Simulation summary

Task: estimate the DFT-PBE result for the ScInN$_{2}$(110) surface (P4/mmm) (6.8 Å slab) (remark: doubtful: it includes the strain energy of another functional's geometry).
Answer: surface energy per unit area 0.82 J/m2